First-principles data

Formula	Symmetry	System	Theory	Result
Ta-Ni-Pd compound Ta$_{5}$Ni$_{13}$Pd$_{2}$	I4/mmm	-	r2SCAN meta-GGA	surface energy γ of the lowest-energy face in its most stable termination 1.80 J m-2; work function of the most stable termination of the lowest-energy surface 4.41 eV
yttrium oxide Y$_{3}$O$_{4}$	R$\bar{3}$m	-	r2SCAN meta-GGA	surface energy γ of the lowest-energy face in its most stable termination 0.56 J m-2
BaW$_{24}$Al$_{4}$Ge$_{2}$B$_{24}$	P$\bar{4}$2m	-	r2SCAN meta-GGA	surface energy γ of the lowest-energy face in its most stable termination 0.61 J m-2
Mn6GeSi	P4/mmm	-	r2SCAN meta-GGA	surface energy γ of the lowest-energy face in its most stable termination 1.44 J m-2; work function of the most stable termination of the lowest-energy surface 4.47 eV
La-Ta-Ru compound LaTa$_{2}$Ru$_{3}$	P4/mmm	-	DFT (PBEsol)	surface energy γ of the lowest-energy face in its most stable termination 0.93 J m-2; work function of the most stable termination of the lowest-energy surface 2.15 eV
scandium aluminum nitride Sc$_{4}$AlN$_{3}$	P6$_{3}$/mmc	-	r2SCAN meta-GGA	surface energy γ of the lowest-energy face in its most stable termination 1.44 J m-2; work function of the most stable termination of the lowest-energy surface 2.99 eV
AcGaThN2	P21/m	-	r2SCAN meta-GGA	surface energy γ of the lowest-energy face in its most stable termination 0.27 J m-2; work function of the most stable termination of the lowest-energy surface 2.67 eV
CsSc$_{8}$Al$_{2}$N$_{3}$Te$_{2}$	P4/mmm	-	r2SCAN meta-GGA	surface energy γ of the lowest-energy face in its most stable termination 0.25 J m-2; work function of the most stable termination of the lowest-energy surface 0.79 eV
Al$_{2}$TaN$_{4}$H$_{2}$	R$\bar{3}$m	-	r2SCAN meta-GGA	surface energy γ of the lowest-energy face in its most stable termination 0.08 J m-2; work function of the most stable termination of the lowest-energy surface 2.07 eV
Ti5C3O2	R-3m	-	r2SCAN meta-GGA	surface energy γ of the lowest-energy face in its most stable termination 1.64 J m-2; work function of the most stable termination of the lowest-energy surface 4.63 eV
La4CuGaAs2F2	P63/mmc	-	r2SCAN meta-GGA	surface energy γ of the lowest-energy face in its most stable termination 0.56 J m-2; work function of the most stable termination of the lowest-energy surface 1.68 eV
scandium chromium carbide Sc$_{3}$CrC$_{3}$	Cmcm	-	r2SCAN meta-GGA	surface energy γ of the lowest-energy face in its most stable termination 1.38 J m-2; work function of the most stable termination of the lowest-energy surface 3.18 eV
barium protactinium tungsten nitride BaPaW$_{2}$N$_{6}$	P4/mmm	-	r2SCAN+rVV10	surface energy γ of the lowest-energy face in its most stable termination 0.64 J m-2; work function of the most stable termination of the lowest-energy surface 1.21 eV
cesium scandium selenide CsSc$_{2}$Se$_{3}$	P$\bar{3}$m1	-	r2SCAN meta-GGA	surface energy γ of the lowest-energy face in its most stable termination 0.35 J m-2; work function of the most stable termination of the lowest-energy surface 1.92 eV
Mn-Ni-Ir compound MnNi$_{6}$Ir	Fm$\bar{3}$m	element: Ir	r2SCAN meta-GGA	surface energy γ of the lowest-energy face in its most stable termination 2.04 J m-2
CsNi3B3	Cmcm	-	r2SCAN meta-GGA	surface energy γ of the lowest-energy face in its most stable termination 0.02 J m-2
BaNb7O9	P4/mmm	-	r2SCAN meta-GGA	surface energy γ of the lowest-energy face in its most stable termination 0.87 J m-2; work function of the most stable termination of the lowest-energy surface 3.01 eV
RaSc2Os	P4/nmm	-	r2SCAN meta-GGA	surface energy γ of the lowest-energy face in its most stable termination 0.28 J m-2
La-Mg compound La$_{7}$Mg	Fm$\bar{3}$m	-	r2SCAN meta-GGA	surface energy γ of the lowest-energy face in its most stable termination 0.75 J m-2; work function of the most stable termination of the lowest-energy surface 3.18 eV
Sc3CO2	C2/m	-	r2SCAN meta-GGA	surface energy γ of the lowest-energy face in its most stable termination 1.27 J m-2; work function of the most stable termination of the lowest-energy surface 1.75 eV
K$_{2}$Sc$_{12}$Ge$_{3}$P$_{2}$S$_{10}$	C2/m	-	r2SCAN meta-GGA	surface energy γ of the lowest-energy face in its most stable termination 0.35 J m-2; work function of the most stable termination of the lowest-energy surface 0.97 eV
strontium hafnium nitride SrHf$_{2}$N$_{3}$	P$\bar{3}$m1	-	r2SCAN meta-GGA	surface energy γ of the lowest-energy face in its most stable termination 1.11 J m-2; work function of the most stable termination of the lowest-energy surface 3.27 eV
ordered BaMg$_{0.5}$Zn$_{0.5}$Pt	P$\bar{4}$m2	-	r2SCAN meta-GGA	surface energy γ of the lowest-energy face in its most stable termination 0.22 J m-2; work function of the most stable termination of the lowest-energy surface 2.09 eV
BaSr$_{2}$Sc$_{6}$Zr$_{6}$Sb$_{6}$S$_{3}$	Pmmn	-	r2SCAN meta-GGA	surface energy γ of the lowest-energy face in its most stable termination 0.39 J m-2; work function of the most stable termination of the lowest-energy surface 1.17 eV